When tetragonal ordered Sn0.5Ge0.5O2(001) [P-421m] (12.2 Å film) is calculated with rigid-ion Morse (force field), the surface energy is 2.8 J/m2.
When oxygen-site fluorine in trigonal titania [P3121] (1 in 18) is calculated with PBE, the calculated widest gap near the Fermi level is 3.336 eV and the calculated gap between filled and empty levels is 0.000 eV. In experiments on undoped TiO2 (phase not stated), the band gap is 3.0 eV (298 K).